Simulation summary

formula; space group; system; method; result; expt.
HgBa2Br6; No. 157; -; r2SCAN+rVV10; "volumetric mass density 5.21 g/cm³; cohesive energy 3.31 eV/atom"; -
dihydrogen sulfide (H2S); No. 42; -; time-dependent LDA; TDDFT principal electron energy-loss peak position 17.8 eV; -
WHfBi2O8; No. 5; -; DFT-HSE06; calculated minimum direct band gap 4.29 eV; -
Ag4I3Cl; No. 221; -; r2SCAN+rVV10; formation energy from the elements -0.34 eV/atom; -
delafossite RhAgO2; -; -; r2SCAN+rVV10; atomic volume 12.6 Å³/atom; -
scheelite-type hafnium(IV) silicate; No. 88; -; DD-r2SCANH with spin-orbit coupling; calculated electronic band gap 7.86 eV; HfSiO4 (amorphous): band gap = 6.0 eV
CuRhLi; No. 156; -; DFT-PBE; atomic volume 13.1 Å³/atom; -
AuHgRbSe2; No. 49; -; r2SCAN+rVV10; calculated electronic band gap 1.64 eV; -
KNb3O7; Pmmm; wavelength: 633, thickness: 200; DFT-PBEsol; "smallest principal plasma frequency ħω_p 2.75 eV; ratio of the second-largest to the largest principal plasma energy 0.83; spectral width of the transparent region above the lowest plasmon frequency 1.16 eV; reflectance at 633 nm 52 %; plasmonic figure of merit −ε′/ε″ at 633 nm 0.67; lightness L* 65"; -
Pd4Ga3Si; R3; -; r2SCAN+rVV10; atomic volume 14.4 Å³/atom; -
chalcopyrite zinc tin antimonide; -; -; DFT-r2SCAN; "volumetric mass density 5.63 g/cm³; E_compound − E_competing phases -38 meV/atom; cohesive energy 2.57 eV/atom"; density = 5.752 g/cm³ (chalcopyrite, X-ray)
W3Nb5Li5O24; No. 1; -; DFT-r2SCAN; atomic volume 11.4 Å³/atom; -
Ge2AsP3; No. 62; temperature: 300, bands: hse06, carriers: holes, doping: 19; phonons at Γ and the response to a field (r2SCAN+rVV10); "ε_static as supplied to AMSET 10.3; ħω_po 31 meV"; -
ZrMgSe2; No. 194; -; DFT-r2SCAN; formation energy from the elements -1.43 eV/atom; -
NiLaGe; No. 62; -; a learned potential, quasi-harmonic to first order, on a structure that the potential relaxed and DFT didn't; "orientationally averaged coefficient of linear thermal expansion α at 300 K from a machine-learned interatomic potential 20.7 ppm/K; Grüneisen parameter γ at 300 K (MLIP) 2.07; thermal pressure coefficient αK_T at 300 K (MLIP) 4.20 MPa/K; lattice thermal expansion coefficient (1/a)(da/dT) at 300 K with an ML potential 32.2 ppm/K; MLIP-predicted axial thermal expansion coefficient αb at 300 K 1.1 ppm/K; αc (300 K, MLIP) 28.9 ppm/K"; -
P3NSe3; No. 146; -; r2SCAN, of the electrons alone, at long wavelengths; "refraction index 2.796; linear birefringence 0.297"; -